Computed values

- pre-reactive complex for gas-phase ligand exchange between Ti(CH3)Cl3 and AlH(CH3)2 to form TiH(CH3)Cl2 and Al(CH3)2Cl, calculated as a singlet: ωB97X-D3(BJ) H-Al Mayer bond order (additional bond between the two reactants) 0.14, total Hirshfeld charge on the first reactant's atoms 0.00 e